Calculated properties

PBEsol run on (0001)-oriented β-Si3N4 with 6.0 NH2 and 6.0 NH surface species per nm², band of the rock of NH2 bonded to Si (mixed with the bend of CH bonded to two C and Ru; 2 modes per cell) at the reacting site after the step N-H* + RuCp2 → N-Ru(C5H5)* + CpH, cell area 1.5 nm² (remark: such values missed their lab check in r2SCAN+rVV10; the product may have lower forms) finished: harmonic band position averaged over modes with intensities as weights = 892 cm⁻¹
r²SCAN+rVV10 run on low-cristobalite SiO2(101) (single-silanol coverage: 4.9 nm⁻²), band of the Si-O stretch of OH bonded to Si (mixed with the motion of the slab's own bonds; the lower in wavenumber of 2 such; one mode per cell) at the reacting site after the step O-Ru(C5H5)* + H2O → O-Ru(OH)* + CpH (earlier: RuCp2 binds at O-H and loses Cp as CpH), cell area 1.6 nm² (remark: such values missed their lab check in r2SCAN+rVV10; the product may have lower forms) finished: wave number (harmonic) = 952 cm⁻¹, ν̃_harm with H replaced by ²H = 927 cm⁻¹
rev-vdW-DF2 run on 2×1-reconstructed (100) face of silicon with one hydrogen atom chemisorbed on every dimer atom, band of the C-C stretch of CH3 bonded to C (mixed with the rock of CH3 bonded to C; the higher in wavenumber of 2 such; one mode per cell) at the reacting site after the step Si-H* + Hf(NEtMe)4 → Si-NEtMe* + HfH(NEtMe)3, cell area 1.2 nm² (remark: the product may have lower forms) finished: wave number (harmonic) = 1050 cm⁻¹
RPBE at r²SCAN's lattice run on monoclinic hafnium(IV) oxide, (Ta_Hf–H_i) defect complex, charge -1, C1 symmetry, local vibrational mode: the highest of 3, mainly a stretch of Ta-H finished: wave number within the harmonic approximation = 1713 cm⁻¹